{"compound": "IrCl₃* on CO-precovered Ir(111), 7.8 CO nm⁻²", "system": "1.03 nm² cell", "method": "r2SCAN+rVV10//rev-vdW-DF2", "remark": "the same calculation in rev-vdW-DF2 missed its lab check on clean surfaces; the layer rearranges into a higher form than its reference, and a lower one may exist", "adsorption energy (negative values indicate binding) [eV]": -3.80}
{"compound": "HfSiO4", "space_group": "I41/amd", "system": "La on Hf's site next to a vacancy of O, in its lowest form at each charge", "method": "DFT (r2SCAN)", "remark": "not checked against measurements", "(+1/-1) transition level above the valence band [eV]": 2.83, "pressure coefficient of ε(+1/-1) − E_V [meV/GPa]": -3, "∂(E_CBM − ε(+1/-1))/∂P [meV/GPa]": 28}
{"compound": "H/Si(110) at a coverage of one H on every top-layer Si atom", "system": "etch step (*Si)(*SiH)2Si(OCH3) + H2O(g) → (*Si)(*SiH)Si(OCH3)(OH) + *SiH2 (H2O breaking the Si-Si chain bond), 1.25 nm² cell", "method": "rev-vdW-DF2//r2SCAN+rVV10", "remark": "not checked against measurements", "E_ads of the reactant (negative if bound) [eV]": -0.19, "product energy relative to the separated reactants [eV]": 0.37, "energy of reaction from isolated reactants to product at the most favorable site sampled [eV]": 0.29}
{"compound": "4H-SiC", "system": "pair made of C-site Cl and Si-site vanadium, 4H polytype, charge 0, spin 1, on the quasi-cubic site of C and the quasi-cubic site of Si, about Cs symmetry, nucleus: Si with 4 C at 1.84 to 1.90 Å, 3.17 Å from the atom with the most spin, mean of 2 alike", "method": "r2SCAN on HSE06 geometries", "local spin population from Voronoi analysis [electrons]": 0.007}
{"compound": "gaseous CoCp(py)", "system": "name: (cyclopentadienyl)(pyridine)cobalt", "method": "G0W0@ωB97X-D3(BJ)//ωB97X-D3(BJ)", "remark": "not checked against measurements", "BE of occupied level 31 (levels counted from the highest, degeneracies grouped) [eV]": 25.9, "BE of occupied level 32 (levels counted from the highest, degeneracies grouped) [eV]": 29.9}
{"compound": "amorphous In-Ga oxide (In:Ga = 1:5)", "system": "O atom (bonded to 3 Ga; 3.05 Å from the defect) at an O vacancy holding one H (charge -1; as H on metal; the missing O was bonded to 3 Ga; nearest metals Ga at 1.7 Å, Ga at 1.8 Å, Ga at 2.2 Å, In at 3.2 Å and Ga at 3.4 Å)", "method": "DFT (r2SCAN)", "remark": "not checked against measurements; a learned potential made the glass; metals trap two of the electrons, and in HSE06 such forms are almost never as stable as charge +1; without the cell's charged background, about 0.2 eV higher per unit of positive charge; with the core hole its sign may differ", "O 1s BE shift (initial state only) vs. mean O BE of the defect-free film [eV]": -0.20, "initial-state O 1s core-level binding energy shift relative to the same atom in the defect-free structure [eV]": 0.01}
{"compound": "*CH₃CH₂CH₂ → *CH₃CH₂CH + *H on the Si/Ti-terminated Ti₅Si₃(0001) facet", "method": "harmonic transition-state theory on r2SCAN+rVV10//rev-vdW-DF2", "remark": "the same calculation in rev-vdW-DF2 missed its lab check on barriers; run without spin, with rev-vdW-DF2's change with spin added; the program warned about an electronic state; the barrier may be too low, as DFT didn't follow the whole path", "log10(k_1/s⁻¹), forward step, T = 200 °C": 3.5, "log10(k_1/s⁻¹), forward step, T = 300 °C": 5.3, "log10(k_1/s⁻¹), forward step, T = 400 °C": 6.5, "log10 of the site-normalized backward rate constant in s⁻¹ at unit coverages, 300 °C": -2.8}
{"compound": "formation of PtH(CH₃O)(CH₃)₂(CO) from Pt(CH₃)₂(CO) and CH₃OH by gas-phase oxidative addition", "method": "transition-state theory with Eckart tunneling on ωB97M-V//ωB97X-D3(BJ)", "remark": "this method missed its lab check on rates; may be far slower at low pressure", "log10 P_rxn (per collision, T = 100 °C, high-pressure limit)": -20.4, "log10 P_rxn (per collision, T = 200 °C, high-pressure limit)": -17.3, "log10 P_rxn (per collision, T = 300 °C, high-pressure limit)": -15.1, "log10 P_rxn (per collision, T = 400 °C, high-pressure limit)": -13.6}
{"compound": "m-HfO₂", "system": "Ca–N complex (Ca_Hf–N_O), charge -2, spin 1/2, on the O site with 4 Hf at a mean 2.20 Å, about C1 symmetry, nucleus: Ca with 6 O at 2.18 to 2.36 Å and 1 N at 2.48 Å, part of the defect, 2.48 Å from the atom with the most spin", "method": "hybrid DFT (HSE06)", "remark": "the isotropic part lacks core polarization", "Ca-43 hyperfine principal value with the smallest modulus [MHz]": -4.89, "intermediate-magnitude principal value of the ⁴³Ca hyperfine tensor [MHz]": -4.93, "⁴³Ca hyperfine tensor eigenvalue of largest absolute value [MHz]": -12.9}
{"compound": "the gas-phase insertion W(CH3)6 + SiF2 → W(SiF2CH3)(CH3)5", "method": "transition-state theory with Eckart tunneling on ωB97M-V//ωB97X-D3(BJ) (ωB97X-V for some structures)", "remark": "this method missed its lab check on rates; overstated, as the saddle lies below the reactants; may be far slower at low pressure", "log10(k_∞/cm³ molecule⁻¹ s⁻¹) at 100 °C": -15.5, "log10(k_∞/cm³ molecule⁻¹ s⁻¹) at 200 °C": -15.4, "log10(k_∞/cm³ molecule⁻¹ s⁻¹) at 300 °C": -15.3, "log10(k_∞/cm³ molecule⁻¹ s⁻¹) at 400 °C": -15.2}
{"compound": "bare β-Ga2O3(010)", "system": "ordered monolayer of the sulfonic acid C8H18O3S (R-SO3H → RSO3* + H*, R = octyl, H* on a surface anion), 4.37 molecules per nm², 3 per cell", "method": "BEEF-vdW on rev-vdW-DF2 geometries", "remark": "this kind of calculation missed its lab check; such changes were mostly too negative", "work function change upon coating (vacuum level shift, no band bending) [eV]": -1.14}
{"compound": "zincblende GaAs", "system": "Mg–H complex (Mg_Ga–Hᵢ), net spin 1 μB at charge -1 and 0 μB at charge -2, in a metastable form at charge -1", "method": "HISS", "remark": "one charge is never the lowest (negative U); the pair isn't bound at some charges; from an extrapolated curve; such values missed their lab check", "Franck–Condon shift d_FC in charge state -1, from the geometry of charge state -2 [eV]": 0.20, "Huang–Rhys factor in charge state -1, starting from the geometry of charge state -2": 16}
{"compound": "TiN(001)/a-SiO₂/TiN(001) (+1.7 O/nm²)", "system": "O atom (bonded to 1 Si at 1.59 Å and 1 Ti at 1.88 Å with an angle of 148°; 3.2 Å from the defect's centre; 2.1 Å into the amorphous SiO2 from the electrode's outer plane) at O on N's site (in the electrode's outer plane) in a stack", "method": "r2SCAN ΔSCF", "remark": "atoms' shifts narrowly missed their lab check; one small model of the interface; the oxide's binding energies are probably too high", "O 1s CEBE (zero at E_F, scale calibrated to one measured line) [eV]": 530.95}
{"compound": "polar orthorhombic Hf₀.₅Zr₀.₅O₂ (space group Pca2_1) with 6.25% of the cations replaced by Mg and 12.5% by Nb", "system": "stress-free, one quasi-random Hf13Zr13Nb4Mg2O64 cell, single domain, axis 1 the long one and 3 along the polarization as counted from fluorite", "method": "r2SCAN+rVV10", "remark": "not checked against measurements", "33 component of the piezoelectric strain tensor d [pm/V]": -2.1, "31 component of the piezoelectric strain tensor d [pm/V]": -4.9, "32 component of the piezoelectric strain tensor d [pm/V]": -2.5, "15 component of the piezoelectric strain tensor d [pm/V]": -3.5, "24 component of the piezoelectric strain tensor d [pm/V]": 8.3, "thin-film piezoelectric coefficient d33,f along c, substrate-clamped [pm/V]": -4.19}
{"compound": "interfacial Co at coincident Rh(111)/Ti(0001)", "system": "one solute atom per 1.00 nm², matched at 16:13 surface cells, rotated by 13.9°, Ti strained by 1.6% and 1.6%", "method": "DFT (r2SCAN)", "remark": "this method missed its lab check; an idealized interface, with no sites tried inside the Ti; a lower structure may exist; the conductor would break within itself first", "Rice-Wang change in cleavage work per impurity atom (negative when embrittling), impurity left on the Ti side of the cleaved interface [eV]": 0.17, "solute-induced change in work of separation, with the solute on the Ti side after fracture [J/m^2]": 0.03}
{"compound": "tetragonal TiTaN₂", "space_group": "I4₁/amd, No. 141", "system": "Ti-site Au, an ordered alloy", "method": "DFT (r2SCAN)", "remark": "not checked against measurements", "dissolution energy of Au with elemental bulk Au and Ti as reference states [eV]": 7.20}
{"compound": "gaseous Pt(CO)3(CNMe)", "system": "name: tricarbonyl(methyl isocyanide)platinum", "method": "ωB97M-V without VV10//ωB97X-D3(BJ)", "magnitude of the dipole moment [D]": 5.99}
{"compound": "isolated Ru atom adsorbed at the B-type ledge of Re(0001) (triangular microfacet geometry)", "method": "RPBE", "step attachment energy at the ascending step edge, relative to the terrace (negative if bound to the step) [eV]": -0.549}
{"compound": "antipolar orthorhombic (Pbca) Hf0.5Zr0.5O2 with S on 1.56% of the anion sites", "system": "stress-free, one quasi-random Hf16Zr16O63S cell", "method": "HSE06 on r2SCAN+rVV10 geometries", "remark": "not checked against measurements", "theoretical energy band gap (counting any defect levels) [eV]": 4.6}
{"compound": "interstitial B atom beneath the W(110) surface", "system": "1.8 B atoms/nm², most stable site 2.15 to 4.3 Å deep", "method": "rev-vdW-DF2", "Δr_max (host atoms) [Å]": 0.53, "deformation energy E_def of the host lattice [eV]": 2.12}
{"compound": "gaseous Te(vinyl)", "system": "name: vinyltellurium", "method": "binary-encounter-Bethe (BEB) theory on G0W0 levels//ωB97X-D3(BJ)", "remark": "not checked against measurements", "peak position of the electron-impact ionization cross section [eV]": 58}
{"compound": "BN", "space_group": "F-43m", "system": "Be on B's site next to interstitial H, charge 0, atom: N with 3 B at 1.53 to 1.54 Å and 1 Be at 1.56 Å, 1.6 Å from the defect", "method": "r2SCAN ΔSCF", "remark": "such values missed their lab check", "ΔE_B(N 1s) relative to the perfect crystal [eV]": -0.70, "initial-state component of the nitrogen 1s XPS chemical shift, referenced to the defect-free host [eV]": -0.87, "screening contribution to the N 1s binding-energy shift with respect to the pristine crystal [eV]": 0.17}
{"compound": "amorphous InGaZnO4 with 6.9 OH per nm²", "system": "band of the bend of OH bonded to Ga and In (mixed with the bend of OH bonded to two Zn; the 3rd highest in wavenumber of 3 such; 2 modes per cell) at the reacting site before the step O-H* + O-SiH2(NEt2)* → (O)2SiH2* + HNEt2 (earlier: SiH2(NEt2)2 binds at O-H and loses NEt2 as HNEt2), 1.2 nm² cell", "method": "rev-vdW-DF2", "remark": "not checked against measurements; one small patch, and a learned potential made the glass", "IR intensity per cell from the dynamic dipole normal to the surface [km/mol]": 21}
{"compound": "amorphous indium gallium zinc oxide with an atomic ratio of In:Ga:Zn = 1:1:2", "system": "Ga atom (bonded to 4 O at 1.82 to 1.94 Å), defect-free, quenched sample 7", "method": "r2SCAN with semicore states", "remark": "such values missed their lab check; a learned potential made the glass", "nuclear quadrupole coupling constant C_Q of ⁷¹Ga [MHz]": 22.7}